{"formula": "Ru_Al at the Σ3 (112)[11̄0] STGB in CsCl-type NiAl", "case": "substituting on the most compressed Al site, one solute atom per 0.80 nm²", "xc": "r2SCAN meta-GGA", "remark": "not checked against measurements; the solute has traded sites with a host atom; the solute relaxes over 1 Å off that site", "segregation energy from substitutional solution in the NiAl bulk (negative when the solute is bound) [eV]": -1.01}